Relaxed structures from a DFT study of an O vacancy holding one H in amorphous In-W-Zn oxide (In:W:Zn = 3:1:2)

They can include metastable forms and reference structures, such as a clean host or a free molecule. Learned potentials proposed many of the starting structures, and made any amorphous part.

A periodic cell (HIn30O94W10Zn20, charge +1), relaxed in r2SCAN:
155
Lattice="12.6122 0 0 0 12.6122 0 0 0 12.6122" pbc="T T T"
Zn 12.167 6.251 0.023
Zn 8.373 2.105 0.105
O 1.015 7.525 0.347
O 9.957 11.813 0.263
O 0.053 12.59 0.301
O 8.823 8.911 0.435
O 6.039 10.888 0.439
Zn 4.241 10.024 0.589
O 7.579 3.748 0.722
O 10.334 6.877 0.804
O 2.333 4.456 0.872
Zn 2.642 6.481 0.924
O 1.041 10.273 0.877
In 8.171 10.87 0.924
W 1.876 12.409 1.013
Zn 5.85 0.323 1.125
In 8.815 5.449 1.103
In 11.591 10.666 1.071
O 5.086 2.201 1.215
In 10.967 0.961 1.304
O 2.164 1.521 1.258
O 3.459 11.527 1.56
O 6.701 6.062 1.688
O 3.923 8.634 1.91
O 9.031 1.54 2.031
O 12.294 5.619 2.02
O 11.927 2.629 2.098
Zn 0.818 8.583 2.143
Zn 9.727 8.3 2.175
Zn 3.446 2.555 2.302
In 6.141 3.88 2.276
O 7.284 12.323 2.419
O 9.907 4.42 2.623
O 11.464 9.15 2.556
O 2.149 6.959 2.833
O 11.216 12.045 2.768
O 1.378 12.138 2.846
W 11.806 4.218 2.921
O 8.69 10.055 2.925
O 6.564 8.669 2.965
O 4.262 4.131 3.118
O 8.71 6.875 3.067
O 6.678 2.167 3.464
W 6.935 7.016 3.488
W 8.192 1.186 3.605
O 1.005 4.012 3.613
O 4.986 6.717 3.641
W 3.654 8.046 3.594
In 6.601 10.703 3.699
O 1.918 9.34 3.775
In 3.083 11.222 3.761
O 4.967 11.984 3.846
O 3.213 1.523 3.995
O 6.907 5.005 4.136
In 10.306 10.342 4.172
Zn 8.802 4.421 4.276
In 12.593 12.45 4.336
O 9.172 2.466 4.547
O 4.319 9.427 4.522
O 9.097 12.377 4.518
In 1.482 5.843 4.556
O 11.4 4.591 4.746
In 1.757 2.53 4.98
In 4.975 1.079 5.084
In 4.617 4.675 5.053
O 12.453 1.687 5.173
O 3.097 7.045 5.232
O 12.015 10.708 5.236
O 7.059 0.626 5.292
O 0.092 7.219 5.255
O 7.161 7.396 5.319
O 9.912 8.433 5.306
Zn 10.827 2.722 5.538
O 1.925 11.831 5.54
In 0.764 9.222 5.554
In 10.779 6.587 5.704
O 6.911 10.585 5.737
O 2.478 4.355 5.804
O 9.181 5.291 5.992
O 5.158 2.887 6.051
In 8.223 9.027 6.317
W 8.278 12.293 6.441
O 9.401 10.871 6.541
In 7.327 5.704 6.717
O 5.248 5.612 6.812
O 4.277 12.535 6.801
O 2.261 1.737 6.979
O 9.248 0.971 7.086
O 1.884 8.529 7.207
W 2.318 12.479 7.246
In 3.706 7.293 7.266
O 10.837 2.919 7.396
O 5.11 8.793 7.548
In 5.423 10.815 7.494
O 12.173 9.061 7.707
O 0.46 12.43 7.722
O 11.695 6.368 7.768
H 7.425 3.656 7.858
In 2.059 4.09 7.864
O 1.83 6.192 7.88
O 7.077 12.203 7.855
Zn 12.242 1.636 8.021
In 5.68 3.246 8.003
O 2.832 10.917 8.056
W 0.515 7.557 8.181
O 7.601 9.376 8.23
Zn 11.43 4.542 8.313
Zn 9.362 2.441 8.569
O 7.718 6.315 8.658
Zn 12.177 10.817 8.658
O 0.384 3.396 8.753
O 3.832 3.759 8.815
In 6.378 7.869 9.036
O 2.502 0.494 9.305
O 4.363 6.924 9.3
Zn 8.924 10.17 9.344
O 10.509 11.142 9.481
O 5.527 1.907 9.684
Zn 3.546 1.982 9.725
O 10.061 4.105 9.718
O 5.27 11.228 9.764
O 11.597 1.128 9.886
O 8.582 1.367 9.882
O 0.79 7.838 9.893
In 6.805 0.264 9.995
Zn 8.915 5.636 10.056
In 3.182 11.159 10.141
Zn 4.135 5.219 10.207
O 0.89 10.841 10.236
O 9.007 8.459 10.325
In 0.765 0.314 10.685
O 2.207 5.045 10.667
In 9.903 0.009 10.793
O 7.986 11.276 10.819
In 11.482 3.047 10.921
Zn 3.985 7.922 10.927
O 10.899 6.655 10.966
O 5.792 4.69 11.06
O 6.037 8.316 11.066
Zn 6.371 10.212 11.186
O 0.865 2.262 11.428
O 3.396 2.789 11.512
O 3.2 9.54 11.514
In 0.989 9.195 11.634
W 9.955 8.004 11.743
In 5.572 2.798 11.825
O 8.308 6.313 11.803
W 1.843 3.818 11.897
O 2.551 12.295 11.892
O 12.587 4.455 12.026
O 11.346 9.217 11.954
O 6.811 1.079 12.096
O 10.217 1.894 12.173
In 6.211 6.438 12.219
O 4.128 6.611 12.341

A periodic cell (HIn30O94W10Zn20, charge +1), relaxed in HSE06:
155
Lattice="12.6122 0 0 0 12.6122 0 0 0 12.6122" pbc="T T T"
Zn 12.164 6.255 0.022
Zn 8.362 2.128 0.118
O 1.012 7.539 0.341
O 9.944 11.8 0.273
O 0.051 12.601 0.331
O 6.066 10.882 0.436
O 8.835 8.922 0.457
Zn 4.254 10.022 0.584
O 7.601 3.773 0.754
O 2.32 4.467 0.822
O 10.335 6.876 0.794
Zn 2.65 6.495 0.902
O 1.02 10.285 0.866
In 8.178 10.857 0.982
W 1.871 12.396 1.023
Zn 5.889 0.336 1.105
In 8.8 5.478 1.117
In 11.58 10.669 1.071
O 5.104 2.211 1.204
In 10.957 0.952 1.322
O 2.181 1.487 1.284
O 3.437 11.502 1.56
O 6.688 6.092 1.684
O 3.922 8.631 1.913
O 9.02 1.509 2.041
O 12.284 5.595 2.02
O 11.888 2.636 2.114
Zn 0.815 8.592 2.125
Zn 9.74 8.297 2.182
Zn 3.488 2.524 2.322
In 6.153 3.895 2.27
O 7.267 12.314 2.432
O 11.462 9.163 2.549
O 9.899 4.444 2.62
O 2.173 6.938 2.827
O 11.219 12.041 2.774
W 11.78 4.218 2.929
O 1.386 12.12 2.858
O 6.564 8.677 2.996
O 8.69 10.062 2.957
O 4.288 4.132 3.117
O 8.692 6.885 3.056
O 6.697 2.181 3.45
W 6.929 7.024 3.49
W 8.187 1.197 3.615
O 0.966 4.016 3.648
O 4.989 6.73 3.641
W 3.653 8.034 3.583
In 6.586 10.719 3.715
O 1.912 9.319 3.753
In 3.074 11.187 3.755
O 4.936 11.965 3.873
O 3.222 1.555 4.026
O 6.912 5.02 4.113
In 10.314 10.336 4.177
Zn 8.81 4.434 4.293
In 12.602 12.426 4.332
O 9.166 2.464 4.546
In 1.504 5.836 4.543
O 4.297 9.41 4.513
O 9.081 12.391 4.519
O 11.352 4.571 4.742
In 1.745 2.53 4.99
In 4.943 1.042 5.124
O 12.464 1.661 5.148
In 4.646 4.626 5.053
O 3.076 7.07 5.226
O 0.079 7.187 5.211
O 12.036 10.677 5.213
O 7.036 0.612 5.268
O 7.17 7.395 5.31
O 9.925 8.43 5.315
Zn 10.836 2.691 5.549
In 0.758 9.172 5.511
O 1.939 11.805 5.55
In 10.78 6.582 5.721
O 6.915 10.587 5.736
O 2.496 4.348 5.793
O 9.165 5.322 6.008
O 5.183 2.859 6.059
In 8.23 9.034 6.29
W 8.254 12.288 6.423
O 9.395 10.892 6.521
In 7.319 5.727 6.737
O 5.25 5.631 6.764
O 4.272 12.511 6.822
O 2.283 1.687 6.956
O 9.18 0.982 7.07
In 3.713 7.321 7.244
O 1.853 8.539 7.186
W 2.297 12.456 7.244
O 10.855 2.889 7.409
In 5.403 10.824 7.514
O 5.111 8.812 7.561
O 12.152 9.037 7.744
O 0.462 12.419 7.719
O 11.738 6.35 7.762
O 7.065 12.183 7.84
H 7.402 3.702 7.87
In 2.095 4.152 7.852
O 1.858 6.226 7.869
In 5.693 3.218 8.001
Zn 12.278 1.642 8.055
O 2.83 10.919 8.074
W 0.52 7.568 8.188
O 7.643 9.323 8.204
Zn 11.463 4.515 8.333
Zn 9.387 2.43 8.581
O 0.445 3.396 8.7
O 7.704 6.305 8.678
Zn 12.177 10.811 8.685
O 3.853 3.761 8.79
In 6.388 7.874 9.031
O 2.481 0.492 9.312
O 4.38 6.93 9.274
Zn 8.926 10.175 9.325
O 10.508 11.157 9.487
O 5.521 1.897 9.669
Zn 3.536 1.985 9.694
O 10.091 4.099 9.736
O 5.261 11.243 9.771
O 11.607 1.134 9.916
O 8.591 1.359 9.883
O 0.811 7.846 9.887
In 6.81 0.274 9.979
Zn 8.944 5.654 10.069
In 3.179 11.177 10.147
Zn 4.158 5.228 10.187
O 0.882 10.855 10.259
O 8.993 8.493 10.368
O 2.215 5.039 10.634
In 0.768 0.323 10.71
O 7.982 11.297 10.773
In 9.889 12.61 10.801
O 10.861 6.677 10.949
Zn 3.999 7.937 10.901
In 11.458 3.03 10.969
O 6.044 8.322 11.048
O 5.778 4.681 11.098
Zn 6.391 10.223 11.182
O 0.854 2.272 11.444
O 3.375 2.788 11.488
O 3.198 9.55 11.499
In 0.993 9.207 11.634
In 5.535 2.79 11.815
O 8.298 6.326 11.818
W 9.948 8.015 11.757
W 1.837 3.831 11.862
O 2.537 12.292 11.908
O 12.588 4.471 11.982
O 11.342 9.208 11.963
O 6.805 1.109 12.075
O 10.207 1.875 12.195
In 6.208 6.446 12.216
O 4.136 6.635 12.32

A periodic cell (HIn30O94W10Zn20, net moment 1 μB), relaxed in r2SCAN:
155
Lattice="12.6122 0 0 0 12.6122 0 0 0 12.6122" pbc="T T T"
Zn 12.149 6.279 0.054
O 9.972 11.838 0.208
Zn 8.439 1.882 0.276
O 8.73 8.897 0.347
O 0.077 12.503 0.308
O 1.01 7.527 0.42
O 6.017 10.927 0.38
O 7.741 3.686 0.511
Zn 4.25 9.942 0.598
In 8.155 10.934 0.747
O 10.312 6.908 0.768
Zn 5.727 0.282 0.852
O 2.275 4.443 0.884
O 1.05 10.232 0.909
In 8.913 5.362 1.01
Zn 2.608 6.415 0.975
In 11.587 10.685 1.015
W 1.909 12.303 1.077
In 11.103 1.009 1.25
O 4.842 1.857 1.278
O 2.06 1.408 1.395
In 5.796 3.667 1.382
O 3.479 11.419 1.607
O 7.046 6.227 1.768
O 9.172 1.437 2.045
O 12.025 2.672 2.04
O 12.317 5.698 2.042
Zn 9.648 8.37 2.077
O 4.044 8.742 2.134
Zn 0.741 8.561 2.181
Zn 3.388 2.445 2.429
O 7.185 12.479 2.372
O 11.391 9.195 2.505
O 9.962 4.433 2.58
O 8.665 10.196 2.714
O 11.267 12.101 2.737
O 4.368 4.138 2.825
W 11.931 4.235 2.906
O 2.21 6.837 2.914
O 1.416 11.944 2.904
O 6.886 2.546 3.107
O 6.673 8.723 3.151
O 8.968 7.015 3.377
W 8.06 1.302 3.505
O 1.102 4.057 3.625
O 5.138 6.75 3.59
W 7.095 7.055 3.576
W 3.622 7.896 3.649
In 6.694 10.831 3.647
O 1.822 9.172 3.785
In 3.046 10.955 3.822
In 10.26 10.554 4.006
O 4.873 11.791 3.99
O 3.025 1.526 4.106
Zn 8.825 4.356 4.206
In 0.061 12.487 4.324
O 7.029 5.182 4.363
O 9.176 2.436 4.516
O 8.966 12.321 4.551
O 11.427 4.563 4.67
In 4.868 4.787 4.718
In 1.333 5.83 4.801
O 4.081 9.123 4.866
O 12.487 7.289 5
O 6.904 0.788 5.098
In 4.774 0.969 5.124
O 12.456 1.691 5.149
In 10.498 6.795 5.079
In 1.72 2.628 5.218
O 3.289 6.492 5.213
O 11.911 10.813 5.214
O 9.922 8.787 5.317
O 7.257 7.503 5.448
Zn 10.833 2.704 5.476
In 0.558 9.257 5.556
O 1.897 11.678 5.609
O 6.913 10.68 5.713
O 4.833 2.951 5.804
O 9.331 5.336 5.927
O 1.6 4.363 6.295
In 8.233 9.181 6.382
W 8.175 12.428 6.385
In 7.45 5.693 6.674
O 5.336 5.511 6.763
O 4.24 12.425 6.839
O 1.868 8.315 6.893
O 9.281 11.117 6.884
O 8.942 1.266 6.981
O 2.29 1.599 7.037
In 3.832 7.14 7.217
O 10.955 2.863 7.339
W 2.288 12.378 7.292
H 7.322 3.703 7.468
In 5.422 10.741 7.509
In 5.507 3.414 7.686
O 5.048 8.721 7.702
O 12.325 9.14 7.742
O 6.895 12.334 7.749
O 0.452 12.406 7.795
O 12 6.352 7.91
Zn 12.291 1.625 8.072
O 2.781 10.821 8.147
Zn 11.426 4.554 8.169
O 2.102 6.357 8.187
W 0.646 7.608 8.242
In 1.946 4.294 8.349
O 7.476 9.504 8.265
Zn 9.385 2.496 8.481
O 7.828 6.36 8.606
Zn 12.204 10.832 8.78
O 3.853 3.778 8.889
O 0.268 3.393 9.027
In 6.452 7.828 9.089
Zn 8.899 10.264 9.308
O 2.581 0.498 9.379
O 5.698 2.039 9.425
O 4.591 6.708 9.442
O 10.041 4.103 9.582
O 10.515 11.144 9.551
O 8.571 1.447 9.838
Zn 3.767 1.945 9.812
O 5.263 11.272 9.757
In 6.791 0.273 9.886
O 11.64 1.102 9.901
Zn 8.981 5.66 10.024
O 0.886 7.967 9.961
In 3.181 11.163 10.191
O 8.987 8.53 10.261
O 0.897 10.893 10.341
Zn 4.219 5.061 10.455
O 2.218 5.046 10.669
In 9.93 0.083 10.777
In 0.838 0.387 10.76
In 11.479 3.098 10.845
O 7.968 11.334 10.824
In 6.92 3.176 10.937
O 10.774 6.63 10.889
Zn 4.011 7.858 10.885
O 6.064 8.369 11.095
Zn 6.334 10.255 11.119
O 3.193 2.735 11.476
O 3.25 9.498 11.515
O 0.692 2.247 11.689
W 9.912 8.021 11.68
In 1.038 9.198 11.682
O 5.566 4.604 11.825
O 8.261 6.324 11.76
W 1.789 3.788 11.917
O 11.326 9.18 11.936
O 6.86 1.198 11.97
O 12.539 4.544 11.954
O 2.609 12.278 11.965
O 10.246 1.902 12.141
In 6.236 6.634 12.392
O 4.162 6.867 12.563

A periodic cell (HIn30O94W10Zn20, net moment 1 μB), relaxed in HSE06:
155
Lattice="12.6122 0 0 0 12.6122 0 0 0 12.6122" pbc="T T T"
Zn 12.151 6.275 0.052
O 9.959 11.829 0.21
Zn 8.453 1.933 0.268
O 8.749 8.92 0.348
O 0.073 12.506 0.329
O 1.012 7.537 0.415
O 6.039 10.924 0.375
O 7.722 3.718 0.537
Zn 4.263 9.936 0.601
Zn 5.761 0.293 0.835
O 10.3 6.915 0.768
In 8.159 10.931 0.791
O 2.277 4.449 0.851
O 1.03 10.241 0.899
In 8.891 5.393 1.022
Zn 2.616 6.427 0.96
In 11.576 10.69 1.009
W 1.903 12.282 1.083
In 11.091 1.001 1.258
O 4.843 1.854 1.258
O 2.063 1.37 1.416
In 5.784 3.651 1.364
O 3.458 11.392 1.61
O 7.056 6.309 1.764
O 9.155 1.417 2.042
O 11.989 2.675 2.044
O 12.294 5.685 2.046
Zn 9.65 8.375 2.079
O 4.04 8.722 2.144
Zn 0.731 8.577 2.167
Zn 3.411 2.421 2.438
O 7.184 12.46 2.375
O 11.385 9.214 2.497
O 9.945 4.446 2.557
O 8.658 10.196 2.737
O 11.266 12.1 2.739
O 4.399 4.132 2.821
W 11.903 4.23 2.904
O 2.229 6.817 2.918
O 1.426 11.923 2.916
O 6.886 2.516 3.104
O 6.665 8.738 3.197
O 8.962 7.03 3.389
W 8.061 1.296 3.505
O 1.06 4.061 3.638
O 5.148 6.754 3.607
W 7.092 7.074 3.583
W 3.619 7.88 3.648
In 6.676 10.85 3.667
O 1.816 9.146 3.782
In 3.039 10.928 3.828
In 10.255 10.563 4.005
O 4.847 11.784 4.004
O 3.04 1.567 4.134
Zn 8.845 4.364 4.214
O 7.041 5.204 4.343
In 0.066 12.46 4.316
O 9.161 2.426 4.508
O 11.37 4.509 4.65
O 8.959 12.329 4.554
In 4.908 4.769 4.705
In 1.342 5.817 4.799
O 4.058 9.105 4.86
O 12.466 7.246 5.002
O 6.89 0.763 5.075
In 4.759 0.959 5.15
O 12.457 1.657 5.129
In 10.468 6.823 5.079
In 1.691 2.62 5.22
O 3.286 6.488 5.209
O 11.927 10.781 5.185
O 9.915 8.806 5.324
Zn 10.83 2.66 5.486
O 7.269 7.508 5.452
In 0.536 9.211 5.535
O 1.907 11.675 5.619
O 6.911 10.691 5.718
O 4.891 2.946 5.801
O 9.324 5.368 5.931
O 1.597 4.352 6.29
In 8.225 9.198 6.372
W 8.151 12.433 6.38
O 5.344 5.518 6.736
In 7.45 5.715 6.678
O 4.234 12.414 6.849
O 1.848 8.309 6.877
O 9.271 11.147 6.874
O 8.883 1.279 6.971
O 2.295 1.571 7.019
In 3.843 7.151 7.194
W 2.277 12.367 7.291
O 10.956 2.835 7.351
H 7.317 3.742 7.504
In 5.407 10.748 7.529
In 5.511 3.431 7.681
O 5.049 8.729 7.697
O 6.882 12.324 7.743
O 12.321 9.115 7.751
O 0.46 12.395 7.797
O 12.042 6.338 7.944
Zn 12.303 1.619 8.103
Zn 11.437 4.531 8.19
O 2.129 6.373 8.171
W 0.662 7.61 8.245
O 2.786 10.829 8.155
In 1.95 4.321 8.337
O 7.495 9.479 8.255
Zn 9.384 2.494 8.489
O 7.815 6.359 8.611
Zn 12.208 10.819 8.796
O 3.851 3.782 8.866
O 0.297 3.389 9.023
In 6.45 7.83 9.079
Zn 8.903 10.261 9.312
O 2.57 0.497 9.385
O 5.7 2.042 9.414
O 4.605 6.717 9.431
O 10.059 4.099 9.604
O 10.52 11.148 9.558
O 8.592 1.418 9.83
Zn 3.761 1.949 9.79
O 5.256 11.286 9.761
In 6.803 0.284 9.87
O 11.656 1.097 9.927
O 0.927 7.983 9.948
Zn 8.989 5.67 10.026
In 3.179 11.175 10.194
O 9.012 8.528 10.276
Zn 4.218 5.071 10.436
O 0.902 10.899 10.356
O 2.214 5.051 10.654
In 9.929 0.072 10.778
In 0.846 0.387 10.779
O 7.963 11.352 10.789
In 11.487 3.083 10.858
In 6.883 3.179 10.934
O 10.784 6.646 10.909
Zn 4.025 7.872 10.878
O 6.078 8.372 11.078
Zn 6.349 10.266 11.113
O 3.188 2.755 11.453
O 3.253 9.51 11.508
O 0.708 2.252 11.688
W 9.92 8.027 11.693
In 1.046 9.203 11.68
O 5.562 4.612 11.825
O 8.26 6.333 11.766
W 1.79 3.798 11.896
O 12.546 4.538 11.937
O 11.33 9.177 11.943
O 6.873 1.227 11.958
O 2.599 12.271 11.98
O 10.258 1.891 12.146
In 6.24 6.639 12.378
O 4.179 6.88 12.553

A periodic cell (HIn30O94W10Zn20, charge -1), relaxed in r2SCAN:
155
Lattice="12.6122 0 0 0 12.6122 0 0 0 12.6122" pbc="T T T"
Zn 8.393 2.065 0.146
Zn 12.201 6.239 0.07
O 0.068 0.002 0.345
O 1.026 7.544 0.334
O 8.863 8.919 0.318
O 9.971 11.821 0.286
O 5.999 10.917 0.393
Zn 4.233 10.06 0.597
O 7.635 3.714 0.729
O 2.356 4.514 0.842
O 10.355 6.857 0.77
Zn 2.657 6.537 0.881
O 1.047 10.292 0.885
In 8.146 10.845 0.871
In 11.587 10.657 1.039
Zn 5.871 0.288 1.126
In 8.824 5.438 1.106
W 1.874 12.427 1.056
O 5.092 2.16 1.224
O 2.179 1.539 1.312
In 10.972 0.954 1.35
O 6.623 5.994 1.509
O 3.471 11.554 1.618
O 3.708 8.618 1.767
O 9.02 1.455 2.06
O 12.286 5.602 2.064
Zn 9.718 8.299 2.098
Zn 0.821 8.593 2.142
O 11.923 2.596 2.201
In 6.133 3.858 2.231
Zn 3.507 2.444 2.407
O 11.476 9.132 2.508
O 7.256 12.257 2.469
O 6.503 8.732 2.554
O 9.905 4.412 2.667
O 2.048 6.968 2.843
O 8.691 10.019 2.844
O 11.232 12.021 2.781
O 8.634 6.867 2.895
O 1.384 12.162 2.892
W 11.791 4.212 2.981
O 4.267 4.053 3.17
W 6.83 7.102 3.208
O 4.885 6.71 3.283
O 6.697 2.129 3.47
W 3.615 8.025 3.484
W 8.171 1.12 3.647
O 1.014 4.005 3.665
O 1.934 9.38 3.808
In 6.594 10.594 3.756
In 3.106 11.251 3.811
O 6.857 4.987 3.944
O 4.999 11.953 4.006
O 3.257 1.461 4.112
In 10.304 10.297 4.105
Zn 8.692 4.399 4.29
O 4.428 9.384 4.331
In 12.571 12.46 4.37
O 9.17 2.422 4.551
In 1.538 5.823 4.61
O 9.138 12.283 4.582
O 11.409 4.588 4.793
O 6.818 7.487 4.941
In 1.781 2.531 5.024
In 4.814 4.597 5.065
O 12.456 1.693 5.231
O 3.2 7.025 5.175
O 9.916 8.474 5.201
O 11.973 10.715 5.244
O 7.105 0.579 5.321
In 5.019 1.044 5.261
O 0.118 7.201 5.299
In 0.736 9.238 5.544
Zn 10.803 2.73 5.569
O 1.905 11.813 5.587
In 10.752 6.627 5.673
O 2.557 4.34 5.835
O 7.032 10.51 5.784
O 9.126 5.344 5.922
O 5.283 2.873 6.177
W 8.378 12.248 6.489
In 8.296 8.932 6.582
O 5.427 5.589 6.8
In 7.48 6.289 6.752
O 9.395 10.795 6.827
O 4.265 12.448 6.905
O 2.282 1.732 7.016
O 9.411 0.903 7.085
In 3.717 7.271 7.226
O 1.898 8.514 7.15
W 2.311 12.461 7.287
O 10.776 2.98 7.425
O 5.073 8.79 7.524
In 5.59 10.783 7.585
O 12.205 9.097 7.712
O 1.824 6.186 7.834
O 11.686 6.402 7.782
O 7.115 12.33 7.848
O 0.439 12.479 7.772
In 2.086 4.082 7.891
Zn 12.172 1.666 8.029
H 7.668 3.346 7.991
In 5.856 3.601 8.068
O 2.685 10.904 8.142
W 0.531 7.569 8.152
Zn 11.406 4.581 8.347
Zn 9.199 2.523 8.498
O 7.339 9.651 8.522
O 0.368 3.417 8.734
Zn 12.167 10.846 8.687
O 3.896 3.839 8.811
O 7.321 5.951 8.892
In 6.361 7.846 9.017
O 2.546 0.541 9.339
O 4.313 6.933 9.278
Zn 8.892 10.203 9.476
Zn 3.658 2.025 9.632
O 10.52 11.122 9.572
O 5.608 2.018 9.705
O 10.059 4.117 9.77
O 5.264 11.337 9.797
O 11.615 1.147 9.915
O 8.638 1.373 9.894
O 0.858 7.867 9.854
In 6.838 0.33 10.003
Zn 8.704 5.424 10.094
O 9.121 8.353 10.171
In 3.192 11.214 10.174
Zn 4.106 5.266 10.28
O 0.871 10.888 10.28
O 2.153 5.013 10.622
In 0.797 0.353 10.687
In 9.938 0.038 10.829
In 11.476 3.057 10.945
Zn 3.955 7.973 10.872
O 7.991 11.328 10.949
O 11.07 6.675 10.98
O 5.795 4.67 11.079
O 6.019 8.338 11.052
Zn 6.351 10.241 11.127
O 0.856 2.263 11.475
O 3.393 2.79 11.485
O 3.193 9.576 11.502
In 0.982 9.211 11.627
W 9.999 7.949 11.665
In 5.566 2.779 11.826
O 8.361 6.316 11.786
W 1.853 3.817 11.9
O 11.363 9.211 11.929
O 2.563 12.317 11.942
O 6.828 1.083 12.117
O 12.589 4.435 12.078
In 6.215 6.463 12.122
O 10.242 1.901 12.22
O 4.093 6.585 12.213

A periodic cell (HIn30O94W10Zn20, charge -1), relaxed in HSE06:
155
Lattice="12.6122 0 0 0 12.6122 0 0 0 12.6122" pbc="T T T"
Zn 12.197 6.258 0.061
Zn 8.388 2.113 0.154
O 1.035 7.563 0.34
O 8.853 8.931 0.343
O 9.977 11.826 0.294
O 0.072 0.022 0.374
O 6.011 10.908 0.403
Zn 4.239 10.037 0.606
O 7.69 3.771 0.765
O 2.358 4.518 0.753
O 10.38 6.886 0.788
Zn 2.676 6.543 0.877
O 1.024 10.313 0.868
In 8.152 10.859 0.863
Zn 5.904 0.307 1.105
In 8.85 5.478 1.14
In 11.581 10.676 1.057
W 1.869 12.416 1.067
O 5.099 2.186 1.193
O 2.205 1.503 1.34
In 10.972 0.959 1.363
O 6.556 6.031 1.53
O 3.439 11.512 1.608
O 3.755 8.58 1.797
O 12.329 5.557 2.039
O 9.03 1.445 2.06
Zn 9.717 8.32 2.119
Zn 0.817 8.599 2.102
O 11.931 2.592 2.203
In 6.142 3.872 2.186
Zn 3.543 2.419 2.437
O 11.472 9.162 2.516
O 7.269 12.268 2.451
O 9.955 4.433 2.665
O 6.485 8.715 2.652
O 8.685 10.039 2.835
O 11.242 12.037 2.795
O 2.11 6.905 2.859
O 8.626 6.868 2.882
O 1.393 12.135 2.901
W 11.831 4.199 2.981
O 4.315 4.034 3.19
W 6.83 7.075 3.239
O 6.741 2.143 3.431
O 4.88 6.69 3.429
W 3.612 8 3.506
W 8.178 1.126 3.639
O 1.032 3.99 3.695
O 1.901 9.346 3.717
In 6.633 10.618 3.746
In 3.103 11.201 3.789
O 6.903 4.956 3.895
O 4.992 11.912 3.952
O 3.251 1.456 4.13
In 10.286 10.329 4.103
Zn 8.733 4.382 4.278
O 4.344 9.378 4.371
In 12.597 12.445 4.374
O 9.19 2.394 4.546
In 1.57 5.801 4.632
O 9.128 12.27 4.576
O 11.423 4.553 4.78
O 6.869 7.404 4.965
In 1.818 2.537 5.086
In 4.968 4.505 5.058
O 12.504 1.666 5.233
O 3.088 7.147 5.25
O 0.072 7.164 5.186
O 9.929 8.492 5.183
O 11.973 10.699 5.23
O 7.089 0.552 5.273
In 4.98 0.938 5.265
In 0.676 9.168 5.385
Zn 10.84 2.702 5.572
In 10.735 6.629 5.624
O 1.927 11.72 5.59
O 7.043 10.498 5.768
O 2.554 4.351 5.884
O 9.172 5.323 5.917
O 5.27 2.75 6.147
W 8.351 12.237 6.468
In 8.304 8.924 6.577
O 5.673 5.361 6.796
In 7.572 6.259 6.818
O 9.373 10.806 6.831
O 4.271 12.354 6.892
O 9.351 0.906 7.05
O 2.349 1.601 6.984
O 1.637 8.658 7.163
In 3.496 7.541 7.277
W 2.3 12.382 7.278
O 10.802 2.925 7.434
O 5.041 8.819 7.51
In 5.594 10.79 7.609
O 1.761 6.332 7.816
O 11.655 6.384 7.768
O 7.098 12.335 7.83
O 0.449 12.436 7.756
In 2.108 4.291 7.95
O 11.95 9.078 7.895
Zn 12.237 1.667 8.042
H 7.677 3.349 8.027
In 5.866 3.494 7.993
W 0.365 7.645 8.21
O 2.724 10.869 8.184
Zn 11.422 4.54 8.329
Zn 9.212 2.51 8.501
O 7.307 9.655 8.519
O 0.435 3.43 8.658
Zn 12.13 10.888 8.737
O 3.919 3.836 8.759
O 7.425 6.067 8.951
In 6.33 7.851 8.991
O 4.278 6.963 9.221
O 2.526 0.516 9.338
Zn 3.627 2.025 9.542
Zn 8.86 10.237 9.475
O 10.477 11.173 9.592
O 5.586 1.99 9.677
O 10.088 4.114 9.774
O 5.267 11.353 9.821
O 11.645 1.16 9.929
O 8.64 1.363 9.896
O 0.788 7.879 9.892
In 6.843 0.333 10.002
Zn 8.81 5.507 10.136
Zn 4.165 5.272 10.219
O 9.122 8.419 10.225
In 3.203 11.236 10.196
O 0.85 10.911 10.306
O 2.181 5.012 10.526
In 0.815 0.37 10.713
In 9.935 0.061 10.85
Zn 3.958 7.969 10.87
In 11.461 3.051 10.966
O 10.992 6.681 10.977
O 6.006 8.326 11.031
O 7.974 11.347 10.97
O 5.789 4.663 11.111
Zn 6.347 10.236 11.129
O 3.363 2.788 11.419
O 0.849 2.285 11.492
O 3.186 9.579 11.494
In 0.979 9.239 11.631
W 9.987 7.983 11.697
In 5.506 2.76 11.776
W 1.853 3.845 11.821
O 8.359 6.351 11.843
O 12.609 4.481 11.981
O 11.359 9.212 11.955
O 2.554 12.321 11.957
O 6.827 1.131 12.099
In 6.221 6.461 12.126
O 10.243 1.901 12.23
O 4.101 6.586 12.194
